DFT results

Within RPBE//rev-vdW-DF2, the reaction cyclo[C(CH2CH3)CH2CH2CH2CH2CH]* → cyclo[C(CH2CH3)CH2CH2CH2CHCH]* + H* on Ru(10-15) (remark: not checked against measurements) is found to have a reaction energy with each species adsorbed separately of -0.57 eV.
Within RPBE//rev-vdW-DF2, the surface reaction CH3CCH_ads → CH3CC_ads + H_ads on single-crystal Mo(111) (remark: not checked against measurements) is found to have a reaction energy with each species adsorbed separately of -0.37 eV.